Simulation summary

Within SevenNet-0 (machine-learned potential), monoclinic CoNi$_{3}$TaZr [Cm] (Cm ordering, 42% unlike pairs) is found to have a K$_{0}$ of 189 GPa. monoclinic NaO$_{6}$Zr$_{3}$ [Cm] was studied in r²SCAN, where its cell volume per atom equals 12.9 Å3/atom.